Simulation summary

The nitrogen–silicon complex (N_Ge–Si_Ge) in Ge (at the measured lattice, charge 0, spin 1/2, about Cs symmetry, nucleus: Ge with 4 Ge at 2.45 Å, 6.16 Å from the atom with the most spin) was studied in r2SCAN on HSE06 geometries (remark: the isotropic part lacks core polarization), where its isotropic ⁷³Ge hyperfine coupling a equals -10.3 MHz and its axial ⁷³Ge hyperfine coupling b (A∥ = a + 2b) equals -1.12 MHz.